According to r²SCAN+rVV10, the Mössbauer hyperfine parameters of 119Sn in Cs2KSn2Cl7 (cesium potassium tin chloride) (I4/mmm) has a Sn isomer shift δ (vs. CaSnO3 or SnO2) of 4.23 mm/s, a Sn quadrupole splitting of 0.06 mm/s, an electric field gradient Vzz at Sn of -0.74 ×10²¹ V/m² and an EFG asymmetry parameter η at the Sn site of 0.00.
According to r²SCAN, the Mössbauer hyperfine parameters of 119Sn in intermetallic Ti6AuSn (Pm-3) has a Sn isomer shift δ (vs. CaSnO3 or SnO2) of 1.55 mm/s, a Sn quadrupole splitting of 0.03 mm/s, an electric field gradient Vzz at Sn of -0.32 ×10²¹ V/m² and an EFG asymmetry parameter η at the Sn site of 0.55.
At the r²SCAN level, the Mössbauer hyperfine parameters of 119Sn in intermetallic Ba5Ga3Al2Sn (P-6m2) shows a Sn isomer shift δ (vs. CaSnO3 or SnO2) of 1.95 mm/s, a Sn quadrupole splitting of 0.11 mm/s, an electric field gradient Vzz at Sn of -1.32 ×10²¹ V/m² and an EFG asymmetry parameter η at the Sn site of 0.00.
At the r²SCAN level, the Mössbauer hyperfine parameters of 119Sn in intermetallic TaV2Sn (P4/mmm) shows a Sn isomer shift δ (vs. CaSnO3 or SnO2) of 1.60 mm/s, a Sn quadrupole splitting of 0.85 mm/s, an electric field gradient Vzz at Sn of -10.3 ×10²¹ V/m² and an EFG asymmetry parameter η at the Sn site of 0.00.
At the r²SCAN level, the Mössbauer hyperfine parameters of 119Sn in intermetallic LaGa2Sn (P4/mmm) shows a Sn isomer shift δ (vs. CaSnO3 or SnO2) of 2.28 mm/s, a Sn quadrupole splitting of -1.53 mm/s, an electric field gradient Vzz at Sn of 18.5 ×10²¹ V/m² and an EFG asymmetry parameter η at the Sn site of 0.00.
At the r²SCAN level, the Mössbauer hyperfine parameters of 119Sn in Y3IrAl3SnSi (P-6) shows a Sn isomer shift δ (vs. CaSnO3 or SnO2) of 1.76 mm/s, a Sn quadrupole splitting of 1.15 mm/s, an electric field gradient Vzz at Sn of -13.9 ×10²¹ V/m² and an EFG asymmetry parameter η at the Sn site of 0.00.
At the r²SCAN level, the 119Sn Mössbauer spectrum of Sc5Ga2Sn2 (Cmce) shows a Sn isomer shift δ (vs. CaSnO3 or SnO2) of 1.96 mm/s, a Sn quadrupole splitting of -1.23 mm/s, an electric field gradient Vzz at Sn of 14.8 ×10²¹ V/m² and an EFG asymmetry parameter η at the Sn site of 0.07.
At the r²SCAN level, the Mössbauer hyperfine parameters of 119Sn in intermetallic BaIn2Sn3 (P6/mmm) shows a Sn isomer shift δ (vs. CaSnO3 or SnO2) of 2.67 mm/s, a Sn quadrupole splitting of -0.56 mm/s, an electric field gradient Vzz at Sn of 5.91 ×10²¹ V/m² and an EFG asymmetry parameter η at the Sn site of 0.93.
According to r²SCAN+rVV10, the 119Sn Mössbauer spectrum of ZrSnS4 (C2/m) has a Sn isomer shift δ (vs. CaSnO3 or SnO2) of 1.08 mm/s, a Sn quadrupole splitting of -0.42 mm/s, an electric field gradient Vzz at Sn of 5.06 ×10²¹ V/m² and an EFG asymmetry parameter η at the Sn site of 0.15.
According to r²SCAN, the Mössbauer hyperfine parameters of 119Sn in intermetallic Zr3Rh2Sn3 (P-62m) has a Sn isomer shift δ (vs. CaSnO3 or SnO2) of 1.81 mm/s, a Sn quadrupole splitting of 0.89 mm/s, an electric field gradient Vzz at Sn of -10.5 ×10²¹ V/m² and an EFG asymmetry parameter η at the Sn site of 0.34.
At the r²SCAN level, the Mössbauer hyperfine parameters of 119Sn in SnIrO4 (tin iridium oxide) (Cmmm) shows a Sn isomer shift δ (vs. CaSnO3 or SnO2) of 0.18 mm/s, a Sn quadrupole splitting of 0.45 mm/s, an electric field gradient Vzz at Sn of -5.21 ×10²¹ V/m² and an EFG asymmetry parameter η at the Sn site of 0.56.
According to r²SCAN, the Mössbauer hyperfine parameters of 119Sn in K4Zn2SnSi (potassium zinc tin silicide) (Amm2) has a Sn isomer shift δ (vs. CaSnO3 or SnO2) of 1.93 mm/s, a Sn quadrupole splitting of 0.14 mm/s, an electric field gradient Vzz at Sn of -1.62 ×10²¹ V/m² and an EFG asymmetry parameter η at the Sn site of 0.32.
According to r²SCAN, the Mössbauer hyperfine parameters of 119Sn in BaCu2SnS4 (barium copper tin sulfide) (P3121) has a Sn isomer shift δ (vs. CaSnO3 or SnO2) of 1.57 mm/s, a Sn quadrupole splitting of -0.47 mm/s, an electric field gradient Vzz at Sn of 5.67 ×10²¹ V/m² and an EFG asymmetry parameter η at the Sn site of 0.19.
At the r²SCAN+rVV10 level, the Mössbauer hyperfine parameters of 119Sn in CaSnI4 (calcium tin iodide) (C2/m) shows a Sn isomer shift δ (vs. CaSnO3 or SnO2) of 4.06 mm/s, a Sn quadrupole splitting of -0.05 mm/s, an electric field gradient Vzz at Sn of 0.58 ×10²¹ V/m² and an EFG asymmetry parameter η at the Sn site of 0.49.
According to r²SCAN+rVV10, the Mössbauer hyperfine parameters of 119Sn in C12H18FeO6Sn (P-1) has a Sn isomer shift δ (vs. CaSnO3 or SnO2) of 1.67 mm/s, a Sn quadrupole splitting of 2.68 mm/s, an electric field gradient Vzz at Sn of -30.4 ×10²¹ V/m² and an EFG asymmetry parameter η at the Sn site of 0.63.
At the r²SCAN level, the Mössbauer hyperfine parameters of 119Sn in intermetallic Mg2GaSn (P4/mmm) shows a Sn isomer shift δ (vs. CaSnO3 or SnO2) of 2.22 mm/s, a Sn quadrupole splitting of 0.79 mm/s, an electric field gradient Vzz at Sn of -9.53 ×10²¹ V/m² and an EFG asymmetry parameter η at the Sn site of 0.00.